Calculated properties

Within r2SCAN with HSE06's shift, glassy Hf24.9Al10.2O65 (remark: a learned potential made the glass) is found to have a theoretical Tauc optical gap of 5.51 eV and a n (λ = 633 nm) of 2.004.

glassy Si31.6Al2O66.3 was studied in DFT-HSE06 (remark: a learned potential made the glass), where its theoretical gap with tail states equals 6.25 eV.

Within r2SCAN with HSE06's shift, glassy Si26.5B5.8Li4O63.7 (remark: a learned potential made the glass) is found to have a theoretical Tauc optical gap of 7.78 eV and a n (λ = 633 nm) of 1.480.

glassy Hf29.3Sr6O64.7 was studied in DFT-r2SCAN (remark: a learned potential made the glass), where its static dielectric constant ε_0 equals 18.6.

Within r2SCAN with HSE06's shift, glassy GeSbTeS (atomic ratio Ge:Sb:Te:S = 8:19:18:55) (remark: a learned potential made the glass) is found to have a n (λ = 1550 nm) of 2.842.

Within r2SCAN with HSE06's shift, glassy Si18.7La12.7Mg6O62.5 (remark: a learned potential made the glass) is found to have a n (λ = 633 nm) of 1.753.

melt-quenched amorphous FeHfGeB (atomic ratio Fe:Hf:Ge:B = 60:8:10:22) was studied in DFT-r2SCAN (remark: a learned potential made the glass), where its material density equals 8.321 g/cm³, its mean coordination equals 11.7, its average bond length equals 2.515 Å and its formation energy equals -0.0451 eV/atom.

glassy Si19.1Mg10.3Al8.8O61.8 was studied in DFT-r2SCAN (remark: a learned potential made the glass), where its static dielectric constant ε_0 equals 6.25.